Calculated properties

MoReS4, two-dimensional crystal, biaxially strained in plane by +1.6% by DFT (r2SCAN) → near-Fermi-level density of states (DOS, window half-width ≈ 0.2 eV) 0.555 states/eV per atom